Simulation summary

C2I4O2Pt2 (C2/c) (+1.6% biaxial strain in the (010) plane, other dimensions held) was studied in sX-LDA, where its calculated energy band gap equals 2.10 eV.